DFT results

Q: What does LAK on r2SCAN geometries give for an H atom (neighbours Ga at 1.58 Å (which has 3 O), In at 2.44 Å (5 O); nearest O at 2.70 and 2.74 Å) at an O vacancy holding one H (charge +1; as H on metal; the missing O was bonded to 1 In and 2 Ga; nearest metals Ga at 1.9 Å, Ga at 2.5 Å, In at 2.6 Å, In at 2.9 Å and Ga at 3.6 Å) in a-InGaO (In:Ga = 2:1) (remark: such values missed their lab check, which had only other elements; a learned potential made the glass)?
A: The NQCC C_Q for ²H is 0.074 MHz and the quadrupolar asymmetry is 0.18.

Task: estimate the HSE06 on r2SCAN geometries result for an H atom (neighbours Ga at 1.54 Å (which has 4 O); nearest O at 2.58 and 2.59 Å) at an O vacancy with one H 2.6 Å away (charge -1; as H on metal; the missing O was bonded to 3 Ga; the metals nearest to the vacant site are Ga at 1.4 Å, Ga at 1.6 Å, Ga at 2.2 Å, Ga at 3.4 Å and Zn at 3.4 Å) in a-GaZnO (Ga:Zn = 2:1) (remark: such values missed their lab check, which had only other elements; a learned potential made the glass; metals trap two of the electrons).
Answer: NQCC C_Q for ²H 0.078 MHz and quadrupolar asymmetry 0.01

Task: estimate the HSE06 on r2SCAN geometries result for an H atom (of a hydroxyl; nearest O at 0.961 and 2.33 Å; its O has Ga at 1.87 Å (which has 4 O), Zn at 2.10 Å (4 O)) at interstitial H (charge -1; as a hydroxyl; nearest metals Ga at 2.4 Å, Ga at 2.6 Å, Zn at 2.7 Å, Ga at 2.8 Å and Ga at 2.8 Å) in a-GaZnO (Ga:Zn = 1:1) (remark: such values missed their lab check, which had only other elements; a learned potential made the glass; metals trap two of the electrons).
Answer: NQCC C_Q for ²H 0.315 MHz and quadrupolar asymmetry 0.03